First-principles data

formula; space group; theory; band center of the strongest IR absorption [cm-1]; absolute infrared intensity of the most intense band [km/mol]; summed IR intensity ΣI_IR [km/mol]; highest infrared-active longitudinal optical mode frequency [cm-1]; measured
CH3LaO7S; P4_3; r2SCAN+rVV10 and r2SCAN; 3469; 1270; 9416; 3663; -
K3Ta(O2)4 (potassium tetraperoxotantalate); I-42m; r2SCAN meta-GGA; 425; 608; 2415; 887; -
half-Heusler GdNiSb; -; r2SCAN and HSE06; 165; 264; 317; 180; -
Cs3Bi2Cl9; P-3m1; r2SCAN+rVV10 and r2SCAN; 189; 1327; 2663; 290; -
AlMoO6V; P4_2nm; r2SCAN+U and HSE06; 220; 4745; 17462; 864; -
AlCuMg14O16; Pmmm; r2SCAN meta-GGA; 342; 2712; 19695; 775; -
La3Ga5O12 (lanthanum gallium garnet); Ia-3d; r2SCAN meta-GGA; 307; 5194; 14610; 667; -
La5Nb2O12; C2/m; r2SCAN and HSE06; 216; 3174; 20378; 712; -
BaS2 (barium disulfide); Immm; r2SCAN+rVV10 and r2SCAN; 156; 217; 494; 233; -
O8Sn3Sr2; P6_3mc; r2SCAN meta-GGA; 383; 2555; 7686; 654; -
GeO8Si3; P3_221; r2SCAN meta-GGA; 1001; 1800; 9289; 1202; -
Mn(BF4)F; C2/c; r2SCAN+U and HSE06; 1063; 796; 2831; 1172; -
LaNbO4 (lanthanum niobate); P2/c; r2SCAN meta-GGA; 638; 1663; 6998; 825; -
CaO12Pd2Sr7; R32; r2SCAN meta-GGA; 464; 3227; 12882; 585; -
NbO8V3; Cm; r2SCAN+U and HSE06; 441; 3035; 16220; 957; -
ZnS; P3m1; r2SCAN meta-GGA; 274; 341; 534; 343; ZnS (phase not stated): zone-centre LO phonon 43.6 meV